Computed values

Calculations on the reaction N-H* + MoOF4 → N-MoOF3* + HF on AlN(0001), with NH2 on three in four of the top Al atoms and NH3 on the rest (1.00 nm² cell) with HSE06-D3(BJ)//r2SCAN+rVV10 (remark: not checked against measurements; other bonds change too; the polar slab has an unscreened field) yield a reaction energy (from the separated reactants to the adsorbed products) of -1.62 eV, a reaction energy (from the separated reactants to the separated products) of -0.98 eV and a desorption energy of the gaseous product of 0.64 eV.
Calculations on the reaction MoO2Cl2 → MoO2Cl* + Cl* at a full inhibitor layer of butyltrihydroxysilane (bound by Si(nBu)(OH)3 → SiC4H11O3* + ½ H2; 5.6 per nm²), less one molecule per cell, on bare TiN(100) slab (slab cell with a surface area of 1.78 nm²) with r2SCAN+rVV10 (remark: not checked against measurements) yield a reaction energy (from the separated reactants to the adsorbed products) of -0.71 eV.